{"compound": "HfSSe", "space_group": "P3m1", "method": "MACE-MPA-0+D3(BJ) (machine-learned potential)", "G_VRH [GPa]": 25.04, "Young's modulus (Voigt–Reuss–Hill average) [GPa]": 60.96, "C11 [GPa]": 132.4, "C12 [GPa]": 22.54, "C13 [GPa]": 7.54, "C33 [GPa]": 39.84}
{"compound": "Al₂AsP", "space_group": "P2₁/m", "method": "PET-MAD-S 1.6 (machine-learned potential)", "G_VRH [GPa]": 38.70, "Young's modulus (Voigt–Reuss–Hill average) [GPa]": 98.68, "ν (Hill average)": 0.275, "estimated Vickers hardness (empirical correlation) [GPa]": 5.844, "longitudinal sound speed in the polycrystalline material [km s⁻¹]": 6.494, "transverse acoustic velocity vT in polycrystalline form [km s⁻¹]": 3.619}
{"compound": "P₃Sb", "space_group": "Pm", "method": "PET-OMat-S (machine-learned potential)", "remark": "doubtful: it relaxed to a cell whose proportions differ from the given one's by over 8%", "G_VRH [GPa]": 20.24, "Young's modulus (Voigt–Reuss–Hill average) [GPa]": 50.86, "ν (Hill average)": 0.257, "longitudinal sound speed in the polycrystalline material [km s⁻¹]": 3.899, "transverse acoustic velocity vT in polycrystalline form [km s⁻¹]": 2.231, "θD from elastic constants [K]": 263.7}
{"compound": "SnSiC₂", "space_group": "P3m1", "system": "cell parameters taken from PbSiC₂", "method": "MACE-MPA-0 (machine-learned potential)", "G_VRH [GPa]": 76.82, "Young's modulus (Voigt–Reuss–Hill average) [GPa]": 185.0, "C11 [GPa]": 216.5, "C12 [GPa]": 62.45, "C13 [GPa]": 33.13, "C33 [GPa]": 248.3}
{"compound": "GaIn₃N₄", "space_group": "P-43m", "method": "PBE", "remark": "doubtful", "G_VRH [GPa]": 57.72, "Young's modulus (Voigt–Reuss–Hill average) [GPa]": 151.0, "C11 [GPa]": 174.7, "C12 [GPa]": 109.5, "C44 [GPa]": 84.57, "ν (Hill average)": 0.308}
{"compound": "SnCO₄", "space_group": "I-4", "method": "revPBE", "G_VRH [GPa]": 19.45, "Young's modulus (Voigt–Reuss–Hill average) [GPa]": 50.63, "C11 [GPa]": 79.58, "C12 [GPa]": 15.58, "C13 [GPa]": 36.82}
{"compound": "TiH2", "space_group": "Fm-3m", "system": "on the lattice of ZrH2", "method": "PET-OMat-S (machine-learned potential)", "G_VRH [GPa]": 18.89, "Young's modulus (Voigt–Reuss–Hill average) [GPa]": 49.99, "C11 [GPa]": 79.69, "C12 [GPa]": 30.80, "C44 [GPa]": 15.89, "ν (Hill average)": 0.323}
{"compound": "WTiV₂O₈", "space_group": "C2/m", "method": "PET-OMat-S (machine-learned potential)", "G_VRH [GPa]": 91.19, "Young's modulus (Voigt–Reuss–Hill average) [GPa]": 236.9, "ν (Hill average)": 0.299, "longitudinal sound speed in the polycrystalline material [km s⁻¹]": 7.451, "transverse acoustic velocity vT in polycrystalline form [km s⁻¹]": 3.990, "θD from elastic constants [K]": 593.8}
{"compound": "Pt3Ni3Ge2Si", "space_group": "Pm", "method": "PET-OMat-S (machine-learned potential)", "G_VRH [GPa]": 40.44, "Young's modulus (Voigt–Reuss–Hill average) [GPa]": 112.6, "ν (Hill average)": 0.392, "longitudinal sound speed in the polycrystalline material [km s⁻¹]": 4.269, "transverse acoustic velocity vT in polycrystalline form [km s⁻¹]": 1.799, "θD from elastic constants [K]": 252.5}
{"compound": "Na₂In₂S₃", "space_group": "C2/m", "method": "PET-MAD-S 1.6 (machine-learned potential)", "G_VRH [GPa]": 16.49, "Young's modulus (Voigt–Reuss–Hill average) [GPa]": 42.35}
{"compound": "wurtzite GaN", "space_group": "P6₃mc", "system": "at 10 GPa", "method": "PBEsol", "G_VRH [GPa]": 108.6, "Young's modulus (Voigt–Reuss–Hill average) [GPa]": 281.7, "H − H(P63/mmc) [meV/atom]": -220.3, "experiment": "GaN (P63mc) at ambient pressure: shear modulus 118 GPa, Young's modulus 308 GPa (single crystal)"}
{"compound": "InBNP", "space_group": "P3m1", "method": "PBE+D3", "remark": "doubtful", "G_VRH [GPa]": 76.94, "Young's modulus (Voigt–Reuss–Hill average) [GPa]": 192.9, "C11 [GPa]": 240.3, "C12 [GPa]": 67.67, "C13 [GPa]": 52.58, "C33 [GPa]": 362.0}
{"compound": "AuNiCd₂Pb₂", "space_group": "F222", "method": "SevenNet-l3i5 (machine-learned potential)", "G_VRH [GPa]": 11.19, "Young's modulus (Voigt–Reuss–Hill average) [GPa]": 31.50}
{"compound": "In6N5P", "space_group": "Cm", "method": "GFN1-xTB (tight binding)", "G_VRH [GPa]": 23.19, "Young's modulus (Voigt–Reuss–Hill average) [GPa]": 62.80}
{"compound": "TaRuIrCo", "space_group": "Pmmm", "method": "PET-OMat-S (machine-learned potential)", "G_VRH [GPa]": 142.4, "Young's modulus (Voigt–Reuss–Hill average) [GPa]": 362.3, "ν (Hill average)": 0.272, "longitudinal sound speed in the polycrystalline material [km s⁻¹]": 5.370, "transverse acoustic velocity vT in polycrystalline form [km s⁻¹]": 3.005, "θD from elastic constants [K]": 412.9}
{"compound": "PtNi3Pd2Si2", "space_group": "Pm", "method": "SevenNet-l3i5 (machine-learned potential)", "G_VRH [GPa]": 48.28, "Young's modulus (Voigt–Reuss–Hill average) [GPa]": 133.0}
{"compound": "Cd₂STe", "space_group": "R3m", "method": "MACE-MPA-0 (machine-learned potential)", "G_VRH [GPa]": 13.68, "Young's modulus (Voigt–Reuss–Hill average) [GPa]": 36.85, "C11 [GPa]": 62.29, "C12 [GPa]": 29.43, "C13 [GPa]": 27.01, "C33 [GPa]": 69.22}
{"compound": "B2 HfCo", "space_group": "Pm-3m", "method": "PET-OMat-S (machine-learned potential)", "G_VRH [GPa]": 61.20, "Young's modulus (Voigt–Reuss–Hill average) [GPa]": 160.7, "C11 [GPa]": 232.7, "C12 [GPa]": 98.16, "C44 [GPa]": 57.47, "ν (Hill average)": 0.313}
{"compound": "rock-salt InN", "system": "cell parameters taken from ScN", "method": "LDA", "G_VRH [GPa]": 157.9, "Young's modulus (Voigt–Reuss–Hill average) [GPa]": 410.3, "C11 [GPa]": 582.3, "C12 [GPa]": 219.4, "C44 [GPa]": 143.9}
{"compound": "Ni5Pd", "space_group": "P-3m1", "method": "EAM (force field)", "G_VRH [GPa]": 62.06, "Young's modulus (Voigt–Reuss–Hill average) [GPa]": 163.5, "C11 [GPa]": 269.7, "C12 [GPa]": 133.7, "C13 [GPa]": 81.63, "C33 [GPa]": 227.6}
{"compound": "InAlS₃", "space_group": "Cm", "method": "SevenNet-l3i5+D3(BJ) (machine-learned potential)", "G_VRH [GPa]": 26.01, "Young's modulus (Voigt–Reuss–Hill average) [GPa]": 68.48, "ν (Hill average)": 0.317, "longitudinal sound speed in the polycrystalline material [km s⁻¹]": 5.032, "transverse acoustic velocity vT in polycrystalline form [km s⁻¹]": 2.607, "θD from elastic constants [K]": 316.7}
{"compound": "Pt₄SiGe₃", "space_group": "Pm", "method": "PET-OMat-S (machine-learned potential)", "G_VRH [GPa]": 46.20, "Young's modulus (Voigt–Reuss–Hill average) [GPa]": 125.6}
{"compound": "MoSnSi", "space_group": "P3₂12", "method": "MACE-MPA-0 (machine-learned potential)", "G_VRH [GPa]": 62.41, "Young's modulus (Voigt–Reuss–Hill average) [GPa]": 168.0, "C11 [GPa]": 252.1, "C12 [GPa]": 139.3, "C13 [GPa]": 144.6, "C33 [GPa]": 276.2}
{"compound": "cubic BaSi₂", "space_group": "P4₁32", "method": "PET-OMAD-S (machine-learned potential)", "G_VRH [GPa]": 33.34, "Young's modulus (Voigt–Reuss–Hill average) [GPa]": 82.17, "C11 [GPa]": 86.81, "C12 [GPa]": 33.35, "C44 [GPa]": 38.64, "ν (Hill average)": 0.232}